{"formula": "Cl on the Ti site at the (131) twin boundary in C54 TiSi2", "case": "occupying the Ti site 0.4 Å away from the GB plane, solute areal density 1/(0.73 nm²), shortest axis a, longest axis c", "xc": "r²SCAN", "remark": "not checked against measurements; the solute relaxes over 1 Å off that site", "bulk-to-segregation-site energy difference for the solute, substitutional in bulk TiSi2 as reference (negative = exothermic segregation) [eV]": -0.59}
{"formula": "S substituting for Ti at the coincidence interface of C54 TiSi2(001) with two sheets of graphene", "case": "one solute atom per 0.59 nm², matched at 1:4 surface cells, rotated by 0.1°, graphene strained by -2.8% and -3.4%, with a the shortest axis and c the longest", "xc": "r²SCAN+rVV10", "remark": "not checked against measurements; an idealized interface, with no sites tried inside the graphene; the solute relaxes over 1 Å off that site", "energy change on moving the solute from a substitutional site in bulk TiSi2 to the most stable segregation site [eV]": -3.47}
{"formula": "Cl substituting for Ti at the coincidence interface of C54 TiSi2(001) with Si-terminated 3C-SiC(111)", "case": "substituting for Ti 0.7 Å from the interface plane, one solute atom per 0.59 nm², matched at 3:7 surface cells, rotated by 10.7°, SiC strained by 1.6% and 1%, with a the shortest axis and c the longest", "xc": "r²SCAN", "remark": "not checked against measurements; an idealized interface, with no sites tried inside the SiC; the two sides sheared, so it depends on the coverage; the solute relaxes over 1 Å off that site", "bulk-to-segregation-site energy difference for the solute, substitutional in bulk TiSi2 as reference (negative = exothermic segregation) [eV]": -3.63}
{"formula": "S substituting for Ti at the metastable form of the coincidence interface of C54 TiSi2(001) with N-terminated TiN(111)", "case": "a single solute atom per 1.38 nm², 7:19 in-plane cell ratio, misoriented by 4.2°, TiN strained -3.1%/-3.6%, shortest axis taken as a and longest as c", "xc": "GGA-PBEsol", "remark": "not checked against measurements; an idealized interface, with no sites tried inside the TiN; the clean interface may be only metastable; the solute relaxes over 1 Å off that site", "energy change on moving the solute from a substitutional site in bulk TiSi2 to the most stable segregation site [eV]": -2.16}